Computed values

Crystal, Space group, System, Functional, Principal ¹⁷O hyperfine value (smallest in size) [MHz], Principal ¹⁷O hyperfine value (middle in size) [MHz], Principal ¹⁷O hyperfine value (largest in size) [MHz], Core-polarization part of the isotropic ¹⁷O hyperfine coupling [MHz]
low quartz (O2Si), -, "Ga_Si-N_O complex, charge +1, spin 1/2, about C1 symmetry, nucleus: O with 2 Si at 1.58 to 1.61 Å, 3.55 Å from the atom with the most spin", hybrid DFT (HSE06), 0.46, 0.51, -5.10, 1.31
monoclinic HfO2, P21/c, "vacancy of O next to a vacancy of O, charge -1, spin 1/2, on the O site with 4 Hf at a mean 2.20 Å and the O site with 4 Hf at a mean 2.20 Å, about Ci symmetry, nucleus: O with 3 Hf at 2.04 to 2.13 Å, 3.69 Å from the atom with the most spin, mean of 2 alike", hybrid DFT (HSE06), -2.76, -2.79, -4.40, 0.22
α-Al2O3, "R-3c, No. 167", "Si_Al-V_O complex, charge -2, spin 1/2, about C1 symmetry, nucleus: O with 4 Al at 1.84 to 2.16 Å, 3.29 Å from the atom with the most spin", hybrid DFT (HSE06), -26.4, -26.4, -34.7, 1.61